* TaGe$_{2}$ in P6$_{2}$22, no. 180, pressure: 5 GPa: HSE06 (remark: without LO-TO splitting) highest Γ-point phonon frequency 267 cm-1
* FePt$_{2}$Zn in P4/mmm, no. 123: PBEsol (remark: without LO-TO splitting) highest Γ-point phonon frequency 263 cm-1